| compound | case | theory | remark | ΔE_rel at q = 0, initial geometry q = -1 [eV] | S_HR in charge state 0, from the geometry of charge state -1 | effective vibrational quantum ħΩ at charge 0 along the generalized coordinate Q between charge states 0 and -1 [meV] | ΔE_rel at q = -1, initial geometry q = 0 [eV] | S_HR in charge state -1, from the geometry of charge state 0 | effective vibrational quantum ħΩ at charge -1 along the generalized coordinate Q between charge states 0 and -1 [meV] |
|---|---|---|---|---|---|---|---|---|---|
| m-zirconium oxide | Pb_Zr center, spin-polarized, total moment 0 μB at charge state 0 and 1 μB at charge state -1 | HISS | one charge is never the lowest (negative U); such values missed their lab check | 1.27 | 21 | 56 | 1.29 | 23 | 51 |